Compound, Symmetry, Case, Theory, Remark, E_kink [meV], Average thermal kink spacing estimated at 25 °C for non-interacting kinks [nm], Average thermal kink spacing estimated at 200 °C for non-interacting kinks [nm], Average thermal kink spacing estimated at 400 °C for non-interacting kinks [nm]
tantalum, Im-3m, "kink in a ledge lying along [001] on the (110) surface plane, non-reconstructed (14 7 -1) vicinal model, 11.5 Å between kinks, 7.0 Å terraces", r²SCAN+rVV10 on rescaled PBEsol geometries, this method missed its lab check, 307, 26000, 310, 33